Sc3ZnAl2 (P4/mmm), Ga_Zn center, substituted fraction x = 1/4 by hybrid DFT (HSE06) => density of electronic states g(E) within roughly 0.4 eV on either side of the Fermi level 0.383 states/eV per atom
BaH2O7Br2 (C2/c), O_i (q = 0) center, supercell of 24 atoms by DFT (PBEsol) => calculated widest band gap in the vicinity of the Fermi level 3.487 eV, calculated occupied-unoccupied gap 3.487 eV